LaYAl2O6 (R32), Pb_Al center, 1 in 8 by DFT-PBEsol => length of lattice vector a 5.398 Å, c 13.17 Å, average distance from the dopant site to its 6 nearest neighbors 2.222 Å, volumetric strain based on volume per atom 5.953 %